First-principles data

Within r2SCAN + SOC, holes in the valence band of triclinic PdTeI2 (P-1) (remark: The undoped crystal's own electrons and holes change the coefficient by 10 μV/K or more up to 10¹⁸ per cm³ at 300 K, up to 10²⁰ at 600 K and up to 10²⁰ at 900 K, and the second set's often at heavier doping and lower temperature too. Those values, of which some even have their sign reversed, hang on the gap, and on giving electrons and holes the same relaxation time. r2SCAN usually makes a gap too narrow. HSE06 gives these bands a gap of 0.49 eV) is found to have a maximum S²σ/τ at 300 K of 9.7 ×10¹⁰ W/(m K² s), a maximum S²σ/τ at 600 K of 25 ×10¹⁰ W/(m K² s) and a maximum S²σ/τ at 900 K of 37 ×10¹⁰ W/(m K² s).
Within r2SCAN + SOC, holes in the valence band of orthorhombic In3AlF6 (Fmmm) (remark: The undoped crystal's own electrons and holes change the coefficient by 10 μV/K or more up to 10¹⁸ per cm³ at 900 K, and the second set's often at heavier doping and lower temperature too. Those values hang on the gap, and on giving electrons and holes the same relaxation time. r2SCAN usually makes a gap too narrow. HSE06 gives these bands a gap of 1.75 eV) is found to have a maximum S²σ/τ at 300 K of 11 ×10¹⁰ W/(m K² s), a maximum S²σ/τ at 600 K of 24 ×10¹⁰ W/(m K² s) and a maximum S²σ/τ at 900 K of 36 ×10¹⁰ W/(m K² s).